Calculated properties

PET-OMat-S (machine-learned potential) run on hexagonal Mo2TaC3 (P-6m2), -1.6% uniaxial strain along [0001] finished: strain-induced change in total energy = 5.741 meV per atom, uniaxial tensile stress (negative in compression) = -10.84 GPa
PET-OMat-S (machine-learned potential) run on Ti4CN3 (Pm-3m), +1% uniaxial strain along [110], other dimensions held finished: strain-induced change in total energy = 1.457 meV per atom, uniaxial tensile stress (negative in compression) = 4.727 GPa
SevenNet-0 (machine-learned potential) run on α-Bi2Rh, +1.5% biaxial strain in the (001) plane finished: strain-induced change in total energy = 3.089 meV per atom, half-trace of the in-plane stress tensor (compression negative) = 1.296 GPa
DFT (PBEsol) run on Ga2AlP3 (I-4m2), +0.5% uniaxial strain along [100] finished: strain-induced change in total energy = 0.184 meV per atom, uniaxial tensile stress (negative in compression) = 0.659 GPa
DFT (PBE) run on HfZrN (Cmmm), -2.4% biaxial strain in the (100) plane (remark: doubtful: it includes the strain energy of another functional's geometry) finished: strain-induced change in total energy = 41.87 meV per atom
PET-OMAD-S+D3(BJ) (machine-learned potential) run on rhombohedral ordered Al0.75Sc0.125In0.125N (R-3m), +1% biaxial strain in the (0001) plane finished: strain-induced change in total energy = 3.553 meV per atom, half-trace of the in-plane stress tensor (compression negative) = 6.271 GPa
DFT (PBEsol) run on Ge3Si3N8 (Pm), -0.75% biaxial strain in the (100) plane finished: strain-induced change in total energy = 1.627 meV per atom, half-trace of the in-plane stress tensor (compression negative) = -3.002 GPa
DFT (PBE) run on tetragonal WIn2O6 (P4_2/mnm), +2% biaxial strain in the (001) plane finished: strain-induced change in total energy = 8.529 meV per atom, half-trace of the in-plane stress tensor (compression negative) = 5.221 GPa
MACE-MPA-0 (machine-learned potential) run on tetragonal CoFe2V (P4/mmm), +0.75% uniaxial strain along [100] finished: strain-induced change in total energy = 0.238 meV per atom, uniaxial tensile stress (negative in compression) = 0.855 GPa
rigid-ion Morse (force field) run on rhombohedral Al2O3 (R3m), -1.2% uniaxial strain along [0001] finished: strain-induced change in total energy = 1.267 meV per atom, uniaxial tensile stress (negative in compression) = -3.809 GPa
DFT (PBEsol) run on orthorhombic ordered WGe0.5Si1.5 (Amm2), -0.75% biaxial strain in the (001) plane finished: strain-induced change in total energy = 2.562 meV per atom, half-trace of the in-plane stress tensor (compression negative) = -3.904 GPa
SevenNet-l3i5 (machine-learned potential) run on C54-TiSi2, +3% biaxial strain in the (010) plane finished: strain-induced change in total energy = 23.30 meV per atom, half-trace of the in-plane stress tensor (compression negative) = 8.128 GPa
PET-OMAD-S (machine-learned potential) run on NiAuAg6In4 (Cm), -2% biaxial strain in the (010) plane finished: strain-induced change in total energy = 6.026 meV per atom, half-trace of the in-plane stress tensor (compression negative) = -2.837 GPa
DFT (PBE) run on InSbTe3, freestanding sheet, +2% uniaxial strain along a shortest lattice vector, other dimensions held finished: strain-induced change in total energy = 0.954 meV per atom, uniaxial membrane stress (negative in compression) = 0.530 N/m
MACE-MPA-0+D3(BJ) (machine-learned potential) run on cubic TiSrO3, -2.4% biaxial strain in the (110) plane finished: strain-induced change in total energy = 16.76 meV per atom, half-trace of the in-plane stress tensor (compression negative) = -9.654 GPa
DFT (PBEsol) run on monoclinic Ti2ScYO7 (C2), -1% uniaxial strain along [100] finished: strain-induced change in total energy = 0.619 meV per atom, uniaxial tensile stress (negative in compression) = -1.380 GPa
DFT-LDA run on trigonal ordered Cd0.5Zn0.5Te (P3m1), -1.5% biaxial strain in the (0001) plane finished: strain-induced change in total energy = 3.957 meV per atom, half-trace of the in-plane stress tensor (compression negative) = -1.417 GPa
DFT-LDA run on trigonal PdK2C2 (P-3m1), +2.4% uniaxial strain along [0001] finished: strain-induced change in total energy = 11.02 meV per atom, uniaxial tensile stress (negative in compression) = 6.415 GPa
DFT (PBEsol) run on GeSi2P4 (P21/m), +1.2% biaxial strain in the (100) plane finished: strain-induced change in total energy = 2.102 meV per atom, half-trace of the in-plane stress tensor (compression negative) = 1.332 GPa
SevenNet-0 (machine-learned potential) run on rhombohedral ordered In0.25Ga0.5Al0.25Sb (R3m), -3% uniaxial strain along [0001] finished: strain-induced change in total energy = 3.948 meV per atom, uniaxial tensile stress (negative in compression) = -1.272 GPa
DFT (PBEsol) run on ScNbSi2 (Pmn21), +1.2% biaxial strain in the (010) plane finished: strain-induced change in total energy = 3.852 meV per atom, half-trace of the in-plane stress tensor (compression negative) = 3.293 GPa
DFT (PBE) run on alpha′-Ga2S3 (Cc), +6.75% shear strain between [100] and [010] finished: strain-induced change in total energy = 6.405 meV per atom, shear stress τ = 1.317 GPa
PET-OMAD-S (machine-learned potential) run on hexagonal ordered CsCdCl1.5Br1.5 (P-6m2), +3% biaxial strain in the (10-10) plane, other dimensions held finished: strain-induced change in total energy = 5.645 meV per atom, half-trace of the in-plane stress tensor (compression negative) = 0.864 GPa
MACE-MPA-0 (machine-learned potential) run on monoclinic ZrHfCN (P2/m), -1.5% uniaxial strain along [001], other dimensions held finished: strain-induced change in total energy = 4.506 meV per atom, uniaxial tensile stress (negative in compression) = -7.943 GPa
DFT (PBEsol) run on Cd2SnSiO6 (R3), -1.2% biaxial strain in the (10-10) plane finished: strain-induced change in total energy = 2.824 meV per atom, half-trace of the in-plane stress tensor (compression negative) = -2.993 GPa
DFT (PBEsol) run on tetragonal AlPO4 (I-4), -1% biaxial strain in the (001) plane finished: strain-induced change in total energy = 0.353 meV per atom, half-trace of the in-plane stress tensor (compression negative) = -0.325 GPa
PET-OMAD-S (machine-learned potential) run on monoclinic ordered W0.5Mo0.5 (C2/m), +0.5% uniaxial strain along [010] finished: strain-induced change in total energy = 0.305 meV per atom, uniaxial tensile stress (negative in compression) = 1.313 GPa
PET-MAD-S 1.6 (machine-learned potential) run on hexagonal AlAg (P-6m2), +0.8% biaxial strain in the (0001) plane finished: strain-induced change in total energy = 0.801 meV per atom, half-trace of the in-plane stress tensor (compression negative) = 0.961 GPa
PET-MAD-S 1.6 (machine-learned potential) run on tetragonal ordered W0.5Mo0.5O3 (P4/n), +2.4% biaxial strain in the (001) plane finished: strain-induced change in total energy = 6.760 meV per atom, half-trace of the in-plane stress tensor (compression negative) = 2.840 GPa
SevenNet-0 (machine-learned potential) run on rhombohedral SnSSe (R3m), +0.8% uniaxial strain along [1-100] finished: strain-induced change in total energy = 0.196 meV per atom, uniaxial tensile stress (negative in compression) = 0.290 GPa
SevenNet-l3i5 (machine-learned potential) run on trigonal ordered Sn0.2Si0.8C (P3m1), +1.5% biaxial strain in the (0001) plane finished: strain-induced change in total energy = 7.615 meV per atom, half-trace of the in-plane stress tensor (compression negative) = 6.850 GPa
PET-MAD-S 1.6 (machine-learned potential) run on monoclinic GeSiN2O (Cm), +1.5% uniaxial strain along [100], other dimensions held finished: strain-induced change in total energy = 1.749 meV per atom, uniaxial tensile stress (negative in compression) = 2.970 GPa